At the PBEsol ΔSCF on r2SCAN+rVV10 geometries level, a C atom (in a molecule with no bond to the surface; bonded to 3 H and Si; one of 6 alike) of intact adsorbed SiMe3(NHSiMe3) on amorphous SiO2 with 4.1 OH per nm² (coverage 0.69 per nm²) (remark: not checked against measurements; one small patch, and a learned potential made the glass; the surface is metastable, as it has a lower form) shows a core-level C 1s binding-energy shift (relative to C bonded to 3 H and Si in gaseous SiMe3(NHSiMe3)) of -0.32 eV.